At the harmonic transition-state theory on rev-vdW-DF2 level, the reaction Ru(hfac)2(CO)2* → Ru(hfac)(CO)2* + hfac* on Ru(0001) precovered with 3.8 CO per nm² (1.59 nm² cell, hfac: hexafluoroacetylacetonate) (remark: this method missed its lab check on clean surfaces' barriers; a lower path may have been missed; DFT didn't follow the whole path; an earlier saddle may be higher; may be too fast, as any rise to the separated fragments isn't counted) shows a log10 of the rate constant of the forward reaction in s⁻¹ at 200 °C of 7.7, a log10 of the rate constant of the forward reaction in s⁻¹ at 300 °C of 8.8, a log10 of the rate constant of the forward reaction in s⁻¹ at 400 °C of 9.6 and a log10 of the unblocked reaction probability per gas-surface encounter at 300 °C (no blocking by the layer) of 0.0.
According to HSE06, interstitial W in zinc-blende GaAs (M_tot = 2 μ_B at q = +2, M_tot = 1 μ_B at q = +1) (remark: such energies were too low in their lab check) has a vertical emission energy for radiative electron capture at charge state +2 of 0.70 eV, a vertical photoionization energy for electron emission from charge state +1 of 1.05 eV, an E_em for hole capture at q = +1 (vertical, if radiative) of 0.30 eV and an optical ionization energy (vertical) for hole detrapping from charge +2 of 0.65 eV.
According to HSE06 ΔSCF on r2SCAN+rVV10 geometries, an F atom (in F3S; bonded to S, and to Zr of the surface; F-S 1.86 Å, F-surface Zr 2.29 Å) of reacted SF4 (split into F3S (on O and Zr) and F (on Zr)) on bare monoclinic ZrO2(-111) (coverage 0.75 per nm²) (remark: not checked against measurements; other products may be lower) has a F 1s core-level shift vs. the mean of the 4 F atoms bonded to S in gas-phase SF₄ of -3.48 eV.
At the PBEsol ΔSCF on r2SCAN+rVV10 geometries level, an N atom (in H3N2; bonded to H and N, and to 3 Ti of the surface) of the adsorbed product of the step N2H4 → NHNH2* + H* (N2H4 dissociates at a bond to H) on bare (0001)-oriented titanium surface (adsorbed at a surface density of 0.84 × 10¹⁴ per cm²) (remark: its lab check passed, but had no case like this; the product may have lower forms) shows a N 1s binding energy (referenced to the Fermi level, calibrated to one measured line) of 399.30 eV.
At the r2SCAN+rVV10 level, the reaction La-O + HBr → La-Br + H-O of one molecule with one La-O bond in La₂O₃ glass (at a typical 2.48 Å La–O bond (attacked La with CN = 7 to O, leaving O bound to 4 La, angles 93°, 98° and 103° to the bond), final state) (remark: a learned potential made the glass; other bonds change too; the molecule falls apart with no barrier; the attacked bond doesn't fully break) shows a La–O distance (attacked atom to leaving atom) of 2.60 Å, a La(attacked)–Br(molecule) distance of 3.10 Å, a Br–H distance (Br from the molecule, H the transferred atom) of 2.42 Å and an O···H distance (leaving atom to transferred atom) of 0.97 Å.
At the r2SCAN+rVV10 level, the band of the symmetric C-H stretch of CH3 bonded to N (4 modes per cell) at the reacting site after the step Hf-O-H* + SiH(NMe2)3 → Hf-O-SiH(NMe2)2* + HNMe2 (earlier: HfCl4 binds at O-H and loses Cl as HCl, then H2O replaces the grafted group's Cl with OH, releasing HCl (three times)) on (101)-oriented alpha-cristobalite SiO₂ with 4.9 Q3 Si-OH surface sites per nm² (cell covering 1.6 square nanometres) (remark: not checked against measurements; the product may have lower forms) shows a surface-normal component of the infrared intensity per cell of 90 km/mol.
According to HSE06, a near-interfacial O vacancy in the am-Al₂O₃/ZnO(112̄0) heterostructure (at a depth of 2.1 Å in amorphous Al₂O₃ from interface 1, 3-fold coordinated by Al) (remark: one site in one model; one charge is only metastable; not converged with the cell's size; a lower structure may be missing; this method missed its lab check; includes rebonding) has a ΔQ between the relaxed geometries of charge states +2 and 0 of 17.7 amu^½ Å.
At the binary-encounter-Bethe (BEB) theory on G0W0 levels//ωB97X-D3(BJ) level, gaseous Ir(C5Me5)(CO)2 (name: dicarbonyl(pentamethylcyclopentadienyl)iridium) (remark: not checked against measurements) shows a maximum total electron ionization cross section σ_max of 39.4 Å² and an electron energy at the ionization cross section maximum of 75 eV.
According to r2SCAN+rVV10 on rescaled rev-vdW-DF2 geometries, Ni in place of one Mo atom 2.5 Å below the Mo(111) surface (remark: the same calculation in rev-vdW-DF2 missed its lab check on pure metals) has an E_f(Ni_Mo) referenced to solid Mo and FM bulk Ni of 1.12 eV and a seg. energy (ref. like site at depth 5.2 Å, negative favors this site) of -0.08 eV.
At the r2SCAN+rVV10 level, a short-circuited capacitor of tetragonal P42/nmc HfO₂(100) with N-terminated TiN(111) electrodes (8 cation planes thick, clamped to the polar phase's lattice, pseudocubic indices, fourfold axis in the plane along the polar phase's long axis, rock-salt TiN strained to fit the film, abrupt single-domain model, at the wider of its two interfaces) (remark: not checked against measurements; an electrode reconstructed; the film reconstructed here) shows an areal density of contacts between hafnium in the film and titanium in the electrode of 14.0 per nm², a minimum Hf(film)–Ti(electrode) interatomic distance d_min of 3.00 Å and an average Hf–Ti contact length (Hf in the film, Ti in the electrode) of 3.45 Å.
According to DD-r2SCAN, Ga-site Si next to Ga-site Zn in monoclinic Ga₂O₃ (ground-state configuration in each charge state) (remark: not checked against measurements) has a relaxation volume for q = +1, E_F at the VBM of -0.4 Å^3 and a relaxation volume of the defect with charge +1, electron chemical potential at the CBM of 6.8 Å^3.
At the B3LYP-D4/C-PCM level, acid hydrolysis of the Zr–O bond in the ZrO₂ cluster model Zr(OH)₃-OZr(OH)₃ by aqueous H₃O⁺ (explicit solvation by 2 extra waters, 1 molar etchant, hydrolytic mechanism) (remark: this method missed its lab check; the metal has fewer neighbors than in many solids, so may react far more easily than its film; the metal may hold too few waters; ωB97M-V's barriers on metals are below measured ones; forms with a further bridge, which can be much lower, were left out) shows a G(top) − G(bottom) at 25 °C for the two points that set the ωB97M-V barrier of 45.8 kJ mol⁻¹.
At the RPBE on r2SCAN geometries level, Ir on Ni's site in NiSi2 [Fm-3m] (remark: not checked against measurements) shows a solution energy of Ir relative to bulk Ir and bulk Ni of -0.70 eV.
At the optB86b-vdW level, 7-layer MoS₂ with AbA BcB CaC AbA BcB CaC AbA stacking (site letters run upward through the stack, cations lowercase and anions uppercase) (remark: not checked against measurements; this method probably binds layers somewhat too strongly) shows an interlayer adhesion energy per interface of 25.25 meV/Å^2.
At the HISS + transition-state theory with r2SCAN prefactors level, an O vacancy holding one H in amorphous Ga-Sn oxide (Ga:Sn = 1:1) (mean over sites) (remark: a learned potential made the glass; not checked against measurements) shows a lg(k/s⁻¹) at 100 °C of the lowest-barrier reaction turning metal-bound H into hydroxyl, q = +1 of -3.7, a lg(k/s⁻¹) at 250 °C of the lowest-barrier reaction turning metal-bound H into hydroxyl, q = +1 of 1.0 and a lg(k/s⁻¹) at 400 °C of the lowest-barrier reaction turning metal-bound H into hydroxyl, q = +1 of 3.7.
According to HSE06-D3(BJ)//r2SCAN+rVV10, the reaction Al* + 3 F* + 3 CH3COOH(g) → Al vacancy + Al(CH3COO)3(g) + 3 HF(g) at a top Al atom (originally bonded to 3 F and 3 O) on (0001) surface of fluorinated α-Al₂O₃, 10.2 F atoms/nm² (on a reconstructed surface, cell area 1.37 nm²) (remark: r2SCAN+rVV10 missed its lab check on which materials etch; the surface has many rebuilt forms, and lower ones may exist) has a ΔE_overall per atom removed of 4.15 eV.